First-principles data

[transition-state theory on r2SCAN+rVV10] bare ruthenium(0001), reaction [C2H3O2]* + RuCpEt(CO)2 → [C2H3O2]Ru(C5H5)Et(CO)* + CO (RuCpEt(CO)2 = dicarbonyl(cyclopentadienyl)(ethyl)ruthenium) at a full inhibitor layer of acetic acid (bound by AcOH → C2H3O2* + ½ H2; 7.6 per nm²), 1.57 nm² surface unit cell, gas-phase pressure of 10 Pa (remark: not checked against measurements; a higher saddle may lie on the way; an unconfirmed saddle; with estimated vibrations): kB T² d ln k/dT for the reaction from the adsorbed state at 250 °C = 2.98 eV, log10 of the first-order pre-exponential factor for reaction of the adsorbed species in s⁻¹ at 250 °C = 11.0, log10 of the surface reaction rate constant relative to the adsorbed state, k in s⁻¹, T = 250 °C = -17.7, log kb (base 10, backward reaction, s⁻¹) at 250 °C = 6.9, log10 of the reaction probability per surface collision at 250 °C = -32.0
[RPBE at r2SCAN's lattice] 4H-silicon carbide (space group P63mc, No. 186), N_i-P_C pair, 4H polytype, charge 0, C1 symmetry, local vibrational mode: the 2nd highest of 2 found about its light atoms (remark: may lie within the host's longitudinal optical band): ω_harm = 967 cm^-1
[r2SCAN on HSE06 geometries] monoclinic IGZO (InGaZnO4) (space group P2/m, No. 10), O_i-Hf_In pair, spin-1/2 center of net charge +2 and roughly Cs symmetry, at the In position an average of 2.19 Å from 6 O atoms, row-wise Ga/Zn order: N↑ − N↓ summed over all Ga atoms = 0.00 electrons, N↑ − N↓ summed over all Hf atoms = -0.01 electrons, N↑ − N↓ summed over all In atoms = 0.01 electrons, N↑ − N↓ summed over all O atoms = 0.99 electrons, N↑ − N↓ summed over all Zn atoms = 0.00 electrons
[LAK on r2SCAN geometries] amorphous GaZnO_x (Ga/Zn = 1/2), O atom (bonded to 3 Ga; 3.83 Å from the defect) at interstitial H (charge -1; as a hydroxyl; nearest metals Zn at 2.4 Å, Ga at 2.4 Å, Zn at 2.4 Å, Zn at 2.7 Å and Zn at 2.7 Å) (remark: such values missed their lab check; a learned potential made the glass; metals trap two of the electrons, and in HSE06 such forms are almost never as stable as charge +1): electric quadrupole coupling constant C_Q of the O-17 nucleus = 5.84 MHz
[PBE0-D3(BJ)//ωB97X-D3(BJ)] gas-phase dissociative electron attachment e⁻ + nBuOH → nPr⁻ + CH2OH, parent molecule: 1-butanol (remark: not checked against measurements): minimum energy thermochemically required for the reaction at 0 K = 3.66 eV
[rev-vdW-DF2//r2SCAN+rVV10] amorphous SiO2 with 4.1 OH/nm², reaction [C2H3O2]* + Ru(EtCp)(NC4H4) → EtCp* + [C2H3O2]Ru(NC4H4) (Ru(EtCp)(NC4H4) = (ethylcyclopentadienyl)(pyrrolyl)ruthenium) at a full inhibitor layer of acetic acid (bound by AcOH + OH* → C2H3O2* + H2O; 3.4 per nm²), less one molecule per cell,, simulation cell cross-section 1.45 nm² (remark: not checked against measurements; one patch of a glass that a learned potential made; the slab has a lower form): reaction energy to the adsorbed products, relative to the separated reactants = 1.34 eV, ΔE, separated reactants → separated products = 2.79 eV
[PBE0-D3(BJ)//ωB97X-D3(BJ)] the gas-phase dissociative ionization e⁻ + Ge(O)Me2 → GeMe2 + O⁺ + 2 e⁻ (remark: not checked against measurements; a structure keeps a stray imaginary mode): minimum energy thermochemically required for the reaction at 0 K = 18.51 eV
[r2SCAN+rVV10] F/NH-terminated a-Si3N4 (4.3 F/nm², 4.3 NH/nm²), etch step (*N)2SiF2 + CHF3(g) → (*N)SiF3 + *N(CHF2) (CHF3 breaking the Si-N back bond; once the site has reacted with 1 HF), at the Si atom initially bonded to two F (1.58, 1.58 Å) and two N (1.72, 1.74 Å), 1.72 Å bond cleaved, 1.16 nm² surface cell (remark: one patch of a glass that a learned potential made; one site of one small amorphous model; the surface is metastable, as it has a lower form): computed band gap of the thin slab before the reaction step, including surface states = 4.18 eV, computed electronic band gap of the thin slab in the transition structure, with surface states included = 1.29 eV
[scalar-relativistic r2SCAN] isolated neutral P–S diatomic system, lowest electronic state found, unrestricted calculation: ⟨S²⟩ at 0.9 Å = 0.77, ⟨S²⟩ at 1 Å = 0.76, ⟨S²⟩ at 1.1 Å = 0.76, ⟨S²⟩ at 1.2 Å = 0.76, ⟨S²⟩ at 1.3 Å = 0.76, ⟨S²⟩ at 1.4 Å = 0.76
[HISS] C interstitial near SiO2 on polar-face 4H-SiC, 2.4 Å into the 4H-SiC from interface 2, the C face, (000-1), of 4H-SiC against SiO2, bonded to 2 C at charge +2, bonded to 2 C + 2 Si at charge -2, Fermi level at the VBM of 4H-SiC, against graphite (remark: one site in one model; not checked against measurements): E^f (q = +2) = 0.44 eV, E^f (q = +1) = 1.76 eV, E^f (q = 0) = 3.40 eV, E^f (q = -1) = 6.59 eV, E^f (q = -2) = 10.27 eV
[r2SCAN + dilute-defect thermodynamics] cubic ruthenium aluminide (RuAl) (space group Pm-3m, No. 221), 0.2 at% Al above stoichiometry (remark: this method missed its lab check on diffusion in compounds; a lower path may exist; uses lower magnetic states in which it wasn't relaxed): Q2V,eff at 300 °C (E_f,2V + Em,2V) = 6.14 eV, Arrhenius activation energy of diffusion by Al interstitials at 300 °C, including defect formation and migration = 5.25 eV
[HISS] O_i defect in amorphous In-Ga oxide, cation ratio In:Ga = 1:1, at a site where it rests at charge 0 as a peroxide ion, with O bonded to Ga at 1.92 Å, Ga at 2.08 Å, In at 2.56 Å, and O bonded to Ga at 2.07 Å, In at 2.12 Å (remark: a learned potential made the glass; not checked against measurements, and a related check on crystals missed; one site in one model): trap depth Ec − Et (2−/0) = 1.10 eV, trap level Et − Ev (2−/0) = 2.68 eV
[LAK on r2SCAN geometries] P42/mnm SnO2 with [Ta_Sn] = 1.7×10²¹ cm⁻³ (6.25% of Sn sites), neutral dopants in a periodic supercell, undoped r2SCAN lattice parameters, without SOC (remark: not checked against measurements; one dopant per cell can't show mixed charge states; dopant states pin the Fermi level, so the carrier count is an estimate): number of free electrons per dopant atom = 0.77
[HSE06 hybrid DFT] CsCl-type CaHg (space group Pm-3m), r2SCAN structure: vF (Fermi-surface average) = 10.9 ×10⁵ m/s
[rev-vdW-DF2] Zr(NEtMe)4 adsorbed on bare CoSi2(111), ending in a Si-Co-Si trilayer, molecular adsorption, coverage 0.91 nm⁻²: length of the shortest adsorbate-to-surface N-Si bond = 1.88 Å
[r2SCAN meta-GGA] TiN (space group Fm-3m), Au migration by the vacancy mechanism, on N's site, paired with a vacancy of N: magnetic moment of the gold atom in the minimum-energy configuration = 0.0 μ_B, ΔV_rel (ground state) = 16.9 Å3, closest Au-Ti contact in the lowest-energy structure = 2.39 Å, closest Au-N contact in the lowest-energy structure = 3.01 Å